Calculated properties

ordered Mg0.2Zn0.8Te (P3m1) was studied in Boltzmann equation in the hybrid HSE06, where its ratio of the best direction's lattice thermal conductivity to the worst's at 300 K by the Boltzmann equation in HSE06 equals 1.57, its lattice thermal conductivity in its worst direction at 300 K by the Boltzmann equation in HSE06 equals 7.40 W/(m K), its mean width of the phonons, as a share of their frequency, at 300 K by the Boltzmann equation in HSE06 equals 0.96 % and its mean lattice thermal conductivity in HSE06 at 300 K equals 10.2 W/(m K).